Q: What does r2SCAN+SOC give for a neutral Ta(Zr) center (site 1 of 2) in a sheet of Zr₂TaSnSe₈ (calculated in a cell of 36 atoms)?
A: The density of states within about 0.4 eV of the Fermi level is 0.212 states/eV per atom.

Q: What does rev-vdW-DF2 give for a (101)-oriented Sc₂HfRu₃ surface in P4/mmm (9.1 Å slab)?
A: The work function is 3.85 eV.

Task: estimate the r2SCAN result for a neutral Zn vacancy (site 2 of 2) in Pd5AgZn4 in P4/mmm (40-atom cell).
Answer: mean outward shift of the defect site's first shell of neighbours -0.044 Å and largest shift of a host atom 0.094 Å

Task: estimate the HSE06 result for the (100) surface of NbPt in Pmma (4.6 Å film).
Answer: calculated band gap 0.00 eV
In the lab, bulk NbPt (phase not stated) shows a band gap of 0 eV (a metal, no gap).